Cl at the grain boundary of a Σ5 (001) twist bicrystal of fcc Ir, 1.35 solute atoms/nm² | RPBE (remark: the same calculation in r2SCAN missed its lab check) | segregation energy from its most stable site in bulk Ir (negative if bound) (most stable site) -1.84 eV